Compound  Symmetry  Functional  Result
Ag3NiSb3S8  R-3m  r2SCAN  sizes of spin moments (with spin-orbit coupling, Ni) 1.45 μB
Tl3U2VSe6  C2/m  r2SCAN+rVV10  sizes of spin moments (with spin-orbit coupling, U) 2.23 μB; sizes of spin moments (with spin-orbit coupling, V) 2.48 μB; net spin moment (with spin-orbit coupling) 7.76 μB per formula unit
Hf4CoGa  I422  r2SCAN  sizes of spin moments (with spin-orbit coupling, Co) 1.05 μB; net spin moment (with spin-orbit coupling) 0.61 μB per formula unit
K2ThNpO6  Fm-3m  r2SCAN  sizes of spin moments (with spin-orbit coupling, Np) 0.96 μB
CoPt  Cmcm  r2SCAN  sizes of spin moments (with spin-orbit coupling, Co) 2.20 μB; sizes of spin moments (with spin-orbit coupling, Pt) 0.41 μB; net spin moment (with spin-orbit coupling) 2.48 μB per formula unit
RbPu2S6  Immm  r2SCAN+rVV10  sizes of spin moments (with spin-orbit coupling, Pu) 4.19 μB; net spin moment (with spin-orbit coupling) 8.68 μB per formula unit
Y3BiRu4O14  R-3m  r2SCAN  sizes of spin moments (with spin-orbit coupling, Ru) 1.12 μB
Li6OsN4  P42/nmc  r2SCAN  sizes of spin moments (with spin-orbit coupling, Os) 0.61 μB
Ni4RuPt3  C2/m  r2SCAN  sizes of spin moments (with spin-orbit coupling, Ni) 0.93 μB; sizes of spin moments (with spin-orbit coupling, Ru) 1.58 μB; sizes of spin moments (with spin-orbit coupling, Pt) 0.35 μB; net spin moment (with spin-orbit coupling) 6.14 μB per formula unit
Hf2TiAlN  P4/mmm  r2SCAN  sizes of spin moments (with spin-orbit coupling, Ti) 0.42 μB
MnHf5N6  C2/m  r2SCAN  sizes of spin moments (with spin-orbit coupling, Mn) 3.97 μB
WMn4Ir  F-43m  r2SCAN  sizes of spin moments (with spin-orbit coupling, Mn) 2.28 μB